Calculated properties

compound	space group	case	functional	remark	result
Pt3Al	Pm-3m	biaxially strained by +2% in the (111) plane	PET-MAD-S 1.6 (machine-learned potential)	-	energy difference ΔE with respect to the unstrained lattice 12.97 meV per atom; avg. in-plane stress (+ = tension) 6.408 GPa
In5GaAs2Sb4	Pm	+1% axial strain in the [010] direction	OFR2	-	electronic density of states near the Fermi level (within about 0.4 eV) 0.492 states/eV per atom
Y2MnS4	Cmc2_1	↑↓↑↓ spin stacking of (001) planes	DFT-PBEsol	-	mean atomic volume 20.5 Å³ per atom
Mn8O	Fm-3m	-	DFT-PBEsol	doubtful	theoretical density 8.305 g/cm³; mean nearest-neighbor separation 2.038 Å; lattice parameter along the a axis 7.142 Å; average distance from the O site to its 6 nearest neighbors 1.899 Å
Ba2Ca2Sb2Se	I4/mmm	-	LDA (VWN)	-	CBM effective mass 0.21 m_0
Na3BrI2	Imm2	-	DFT-PBEsol	-	GH 1.34 GPa; polycrystalline Young's modulus (Hill) 3.87 GPa; Hill-averaged Poisson ratio 0.447; polycrystalline longitudinal sound velocity 2.256 km s⁻¹; polycrystalline transverse sound velocity 0.699 km s⁻¹
V5C3P2	R-3m	-	DFT-HSE06	-	electronic density of states near the Fermi level (within about 0.2 eV) 0.386 states/eV per atom
CeRuSbO	P4/nmm	-	MACE-MPA-0 (machine-learned potential)	-	GH 51.73 GPa; polycrystalline Young's modulus (Hill) 132.3 GPa; single-crystal elastic constant C11 178.5 GPa; single-crystal elastic constant C12 95.69 GPa; single-crystal elastic constant C13 78.83 GPa; single-crystal elastic constant C33 96.52 GPa